Simulation summary

double perovskite Sr2AlTaO6 in Fm-3m (+3% biaxial strain in the (110) plane) was studied in DFT-PBEsol (remark: without LO-TO splitting), where its highest-frequency Γ mode without LO–TO splitting equals 814 cm-1.

Within DFT-PBEsol, trigonal AlIn2As2Sb in P3m1, trigonal (lattice parameters set to In2AlP2Sb values) (remark: without LO-TO splitting) is found to have a highest-frequency Γ mode without LO–TO splitting of 329 cm-1.